PET-OMat-S (machine-learned potential) run on Ti2WGe2 in P4/mbm (remark: without LO-TO splitting) finished: highest optical phonon frequency at Γ = 329 cm^-1
SevenNet-0 (machine-learned potential) run on WTi3Mo2C6 in C2/m (remark: without LO-TO splitting) finished: highest optical phonon frequency at Γ = 635 cm^-1
Stillinger-Weber (force field) run on Cd2HgZn2S5 in Cm, No. 8 (remark: without LO-TO splitting) finished: highest optical phonon frequency at Γ = 450 cm^-1
PET-OMAD-S (machine-learned potential) run on La3Y2Au3 in Immm, No. 71 (remark: without LO-TO splitting) finished: highest optical phonon frequency at Γ = 163 cm^-1
PET-OMAD-S (machine-learned potential) run on Cu2HgSiS2Se2 in Fmm2 (remark: without LO-TO splitting) finished: highest optical phonon frequency at Γ = 458 cm^-1
PET-MAD-S 1.6 (machine-learned potential) run on YZrGe in P4/nmm, No. 129 (remark: without LO-TO splitting) finished: highest optical phonon frequency at Γ = 237 cm^-1
DFT (PBEsol) run on CrCo5Al4 in P4/mmm, No. 123 (remark: without LO-TO splitting) finished: highest optical phonon frequency at Γ = 410 cm^-1
SevenNet-0 (machine-learned potential) run on MgYHgTl in F-43m, No. 216 (remark: without LO-TO splitting) finished: highest optical phonon frequency at Γ = 149 cm^-1